| crystal | symmetry | system | functional | remark | result |
|---|---|---|---|---|---|
| Sn₃Hg₃Ni₄ | P2/m | +1.5% isotropic strain within the (001) plane | GGA-PBE | - | longest Ni–neighbour distance in the first coordination sphere 3.030 Å; out-of-plane strain normal to (001) -1.606 % |
| Ni₄Co₂FeMn | Pmm2 | +2.25% isotropic strain within the (001) plane | GGA-PBEsol | - | longest Ni–neighbour distance in the first coordination sphere 2.519 Å; out-of-plane strain normal to (001) -2.522 % |
| NiPtZr₂ | Amm2 | -0.75% isotropic strain within the (001) plane | GGA-PBEsol | - | longest Ni–neighbour distance in the first coordination sphere 2.913 Å; out-of-plane strain normal to (001) 0.730 % |
| orthorhombic Ni₃Ta | - | uniaxial strain ∥ [001]: -2.4% | GGA-PBEsol | - | longest Ni–neighbour distance in the first coordination sphere 2.609 Å; mean lateral strain ε_lat 0.785 % |
| Sn₂NiCu₃Ag₂ | Amm2 | +1% isotropic strain within the (001) plane | GGA-PBEsol | - | longest Ni–neighbour distance in the first coordination sphere 2.934 Å; out-of-plane strain normal to (001) -1.304 % |
| Ni₂CoFe | Pmmm | - | GGA-PBEsol | - | longest Ni–neighbour distance in the first coordination sphere 2.486 Å |
| PtNiS2 | Pmmm | +1.5% biaxial strain in the (001) plane | GGA-PBEsol | - | longest Ni–neighbour distance in the first coordination sphere 2.171 Å; out-of-plane strain normal to (001) -1.218 % |
| IrPt2NiSi4 | Pm | -4.5% biaxial strain in the (001) plane | GGA-PBEsol | - | longest Ni–neighbour distance in the first coordination sphere 2.916 Å; out-of-plane strain normal to (001) 4.591 % |
| Fe4CoPtNi4 | Pm | +1.5% biaxial strain in the (001) plane | GGA-PBE | - | longest Ni–neighbour distance in the first coordination sphere 2.636 Å; out-of-plane strain normal to (001) -0.923 % |
| NiCoFe₂ | Pmmm | +3% isotropic strain within the (100) plane | GGA-PBEsol | - | longest Ni–neighbour distance in the first coordination sphere 2.572 Å; out-of-plane strain normal to (100) -2.053 % |
| Hf2CoNi3Si4 | C222 | - | GGA-PBE | - | longest Ni–neighbour distance in the first coordination sphere 2.269 Å |
| NiCo₃Si₈ | Cmmm | +1.6% isotropic strain within the (001) plane | GGA-PBEsol | - | longest Ni–neighbour distance in the first coordination sphere 2.358 Å; out-of-plane strain normal to (001) -1.353 % |
| CoNi3Si8 | C2/m | +2% biaxial strain in the (100) plane | GGA-PBEsol | - | longest Ni–neighbour distance in the first coordination sphere 2.368 Å; out-of-plane strain normal to (100) -1.112 % |
| MnFe4Pt2Ni3 | Pm | +0.5% uniaxial strain along [010] | GGA-PBE | - | longest Ni–neighbour distance in the first coordination sphere 2.695 Å; mean lateral strain ε_lat -0.136 % |
| CuNiV | Imm2 | uniaxial strain ∥ [001]: +3% | GGA-PBEsol | - | longest Ni–neighbour distance in the first coordination sphere 2.612 Å; mean lateral strain ε_lat -0.837 % |
| Fe3NiB4 | Imm2 | -1.2% biaxial strain in the (010) plane | GGA-PBEsol | - | longest Ni–neighbour distance in the first coordination sphere 2.124 Å; out-of-plane strain normal to (010) 1.262 % |
| Ni₂PtTiSi₄ | Pm | -0.8% isotropic strain within the (001) plane | GGA-PBE | - | longest Ni–neighbour distance in the first coordination sphere 2.730 Å; out-of-plane strain normal to (001) 0.955 % |
| Ga₃Ni₅ | Cmmm | uniaxial strain ∥ [001]: -2% | GGA-PBEsol | - | longest Ni–neighbour distance in the first coordination sphere 2.601 Å; mean lateral strain ε_lat 0.779 % |
| PtPd2NiGe4 | Pm | -2.25% biaxial strain in the (001) plane | GGA-PBE | - | longest Ni–neighbour distance in the first coordination sphere 2.565 Å; out-of-plane strain normal to (001) 2.834 % |
| Sn₂Ag₃Ni₃ | Pmm2 | +0.5% isotropic strain within the (010) plane | GGA-PBEsol | - | longest Ni–neighbour distance in the first coordination sphere 3.000 Å; out-of-plane strain normal to (010) -0.613 % |
| AgNiY₂Mg | Cmmm | +1.5% isotropic strain within the (100) plane | GGA-PBEsol | - | longest Ni–neighbour distance in the first coordination sphere 3.144 Å; out-of-plane strain normal to (100) -1.185 % |
| Co2Si-type Ni₂Ge | - | -2.25% isotropic strain within the (001) plane | GGA-PBE | - | longest Ni–neighbour distance in the first coordination sphere 2.804 Å; out-of-plane strain normal to (001) 2.805 % |
| NiPtFeMn | Pmm2 | +3% isotropic strain within the (010) plane | GGA-PBE | doubtful | longest Ni–neighbour distance in the first coordination sphere 2.851 Å; out-of-plane strain normal to (010) -3.739 % |
| Ni₂RuPtSi₄ | Pm | +0.8% isotropic strain within the (001) plane | GGA-PBE | - | longest Ni–neighbour distance in the first coordination sphere 2.859 Å; out-of-plane strain normal to (001) -0.694 % |